Relaxed structures from a DFT study of the aqueous cleavage of the Si-O bond of SiF2-O in the ring SiF2O(SiH2O)2 (a cluster model of strained SiO2) by water (helped by H3PO4); 3 further explicit waters

They can include metastable forms and fragments. Learned potentials proposed many of the starting structures.

An intermediate (2 F, 15 H, 11 O, 1 P and 3 Si atoms, singlet), relaxed in B3LYP-D4 in a continuum of water:
32
pbc="F F F"
F -1.804 2.229 1.561
Si -0.992 1.393 0.361
F -2.283 0.415 0.202
O 0.3 1.014 1.349
Si 1.886 1.348 1.014
O 1.901 2.537 -0.13
Si 0.763 3.246 -1.097
O -0.71 2.739 -0.559
O -1.018 -2.543 1.698
O 0.852 -1.174 -2.65
P -0.111 -1.071 -1.446
O -0.216 0.379 -1.003
O 0.457 -1.978 -0.317
O -1.455 -1.644 -1.962
O 2.924 0.295 -2.813
O -2.955 -2.725 -0.235
O -0.586 -0.583 3.463
H 2.524 1.843 2.248
H 2.579 0.158 0.487
H 0.843 4.711 -0.945
H 0.995 2.84 -2.497
H -2.403 -2.663 0.582
H -0.774 -3.385 2.113
H -0.229 0.081 2.834
H -3.753 -2.204 -0.054
H -0.125 -2.189 0.505
H 3.403 0.361 -1.971
H 1.676 -0.556 -2.675
H 2.704 1.21 -3.051
H -2.1 -2.071 -1.265
H -0.922 -1.843 2.405
H -1.371 -0.168 3.852

An intermediate (2 F, 15 H, 11 O, 1 P and 3 Si atoms, singlet), relaxed in B3LYP-D4 in a continuum of water:
32
pbc="F F F"
F -2.803 0.114 1.684
Si -1.829 -0.372 0.381
F -2.38 0.916 -0.472
O -2.649 -1.803 0.258
Si -2.704 -3.206 -0.577
O -1.401 -3.23 -1.591
Si -0.261 -2.06 -1.826
O -0.737 -0.726 -1.002
O -0.46 -0.225 1.348
O 1.835 0.267 0.541
P 1.878 1.464 -0.434
O 0.644 1.388 -1.378
O 3.196 1.422 -1.233
O 1.894 2.826 0.281
O -0.051 3.341 1.766
O -0.483 1.308 3.582
O 3.416 -0.57 -2.802
H -3.945 -3.268 -1.376
H -2.611 -4.344 0.359
H 1.039 -2.556 -1.324
H -0.172 -1.741 -3.266
H 0.873 0.01 0.906
H -0.579 0.215 2.225
H 1.068 3.037 0.909
H 0.064 0.538 -1.303
H 3.299 0.613 -1.871
H -0.863 3.389 1.238
H -0.21 2.628 2.434
H -1.28 1.398 4.13
H 0.243 1.158 4.209
H 3.25 -1.396 -2.318
H 2.72 -0.535 -3.48
